Calculated properties

With r2SCAN+rVV10, we obtain for the reaction Si-C + H2 → Si-H + H-C of one molecule with one Si-C bond in hydrogenated amorphous SiCN with 39 atomic percent hydrogen (simulated as Si36N22C28H54) (at one 1.85 Å bond picked as typical, with the attacked Si bonded to 1 H, 1 N and 2 C, and the leaving C to 1 H and 3 Si at angles of 106°, 110° and 116° to the bond, with the molecule beside it, before it reacts) (remark: the glass is a bond-switching model) a distance from the attacked Si to the leaving C of 1.85 Å, a distance from the attacked Si to the molecule's attacking H of 4.72 Å, a distance from the molecule's attacking H to the transferred H of 0.75 Å and a distance from the leaving C to the transferred H of 4.81 Å.